DFT results

The (100) surface of tetragonal AuCu2SiS4 in I-42m, #121 (film thickness 8.0 Å) was studied in r²SCAN, where its average nearest-neighbor distance ⟨dNN⟩ equals 2.175 Å, its film thickness measured between the outermost atomic centers equals 8.145 Å and its shortest nearest-neighbor distance equals 2.073 Å.
A (110) slab of Ti3TaNb (about 10 Å thick, orientation given in the ordered crystal's axes, with vanadium in place of the outermost niobium) was studied in GGA-PBEsol, where its average nearest-neighbor distance ⟨dNN⟩ equals 2.661 Å, its distance between the outermost atomic planes equals 8.445 Å and its nearest-neighbour distance from a substitution site to the rest of the slab equals 2.526 Å.
The (11-20) surface of hexagonal In3AlO6 in P-6m2, #187 (film thickness 5.1 Å) was studied in HSE, where its average nearest-neighbor distance ⟨dNN⟩ equals 1.946 Å, its film thickness measured between the outermost atomic centers equals 3.805 Å and its shortest nearest-neighbor distance equals 1.765 Å.
The (110) surface of tetragonal CoPt2Cu in P4/mmm, #123 (film thickness 5.7 Å) was studied in r²SCAN, where its average nearest-neighbor distance ⟨dNN⟩ equals 2.610 Å, its film thickness measured between the outermost atomic centers equals 3.810 Å and its shortest nearest-neighbor distance equals 2.589 Å.